Calculated properties

According to r2SCAN meta-GGA, EuSO4 in I41/amd has a net magnetic moment of 1.17 μB/atom.

According to r2SCAN meta-GGA, Fe2BaO2S2 in Fmmm has a density of 3.78 g/cm³, an energy above competing phases of 118 meV/atom and a cohesive energy of 4.87 eV/atom.

At the r2SCAN meta-GGA level, Ba3Y2UO9 in P63/mmc shows a density of 6.29 g/cm³, an energy above competing phases of 59 meV/atom and a cohesive energy of 6.45 eV/atom.

At the DFT (PBE) level, Cs2AuAs in Fm-3m shows a net magnetic moment of 0.50 μB/atom.

At the r2SCAN meta-GGA level, PbAlPdBa5 in Fmmm shows a formation energy of -0.47 eV/atom.

At the DFT (PBE) level, SnScS2Cl in Pnma shows a density of 3.42 g/cm³, an energy above competing phases of 7 meV/atom and a cohesive energy of 4.37 eV/atom.

At the r2SCAN meta-GGA level, LiSiBO4 in P3121 shows a density of 2.63 g/cm³, an energy above competing phases of 51 meV/atom and a cohesive energy of 6.12 eV/atom.

At the PBEsol+DMFT at 600 K with a fixed double counting level, NbFeBr6 in P-31m (double counting: fixed, kelvin: 600) shows a magnetic ions' share of the states at the poorer edge of the gap by DMFT, taken as 0 if there is no gap or a wide band sets it of 0.0 %.

According to DFT (PBE), Na5CsO3 in P4/nmm has a formation energy of -1.15 eV/atom.

At the r²SCAN+rVV10 level, VGa2Se4 in P-3m1 shows a density of 5.14 g/cm³, an energy above competing phases of -11 meV/atom and a cohesive energy of 3.93 eV/atom.

According to r²SCAN+rVV10, ZnMg3S3Br2 in R3m (treated as non-magnetic) has a theoretical band gap of 1.66 eV.

At the G0W0@r²SCAN level, WNa2O4 in Fd-3m shows a theoretical excess of the least direct gap over the band gap by G0W0, before the exciton of 0.00 eV.

At the r2SCAN meta-GGA level, Mn2Co3As in P-3m1 shows a formation energy of -0.21 eV/atom.

At the r2SCAN meta-GGA level, Ir2U3Si4 in C2/m shows a volume of 18.9 Å³/atom.

According to r2SCAN meta-GGA, TaOs2B in C2/m (no spin) has a formation energy of -0.36 eV/atom.

At the HSEsol level, CsSnSb in P63mc shows a theoretical band gap of 0.55 eV.

At the r²SCAN+U level, Al3FeO6 in R3 shows a bulk modulus of 244 GPa.

According to r2SCAN meta-GGA, Ta5Ba3O15 in P4/mbm has a formation energy of -3.27 eV/atom.

According to r²SCAN+rVV10, AuTlBr2 in I4/mcm has a net magnetic moment of 0.00 μB/atom.

At the r2SCAN meta-GGA level, LuSiB in P-6m2 shows a volume of 14.0 Å³/atom.

According to r2SCAN meta-GGA, BeB2O4 in Pm has a theoretical least direct gap of 6.95 eV.

At the r²SCAN+rVV10 level, AgPb2AuI6 in Pm shows a density of 6.53 g/cm³, an energy above competing phases of 39 meV/atom and a cohesive energy of 2.65 eV/atom.

According to DFT (PBE), PdNiHf4 in P4/nbm has a formation energy of -0.39 eV/atom.

According to r²SCAN+D4, P3N5H4Br6 in Cm has a volume of 20.4 Å³/atom.